Crystal & Case & Method & Remark & NQCC C_Q for ¹⁷O [MHz] \\
\hline
a-InGaZnO4 (low density, 4.75 g/cc) & O atom (bonded to 1 In, 1 Ga and 1 Zn; 3.37 Å from the defect) at interstitial H (charge -1; as H on metal; nearest metals In at 1.8 Å, Ga at 2.7 Å, Zn at 2.8 Å, Ga at 3.1 Å and In at 3.3 Å) & HSE06 on r2SCAN geometries & such values missed their lab check; a learned potential made the glass; usually not the lowest form at this charge & 4.90 \\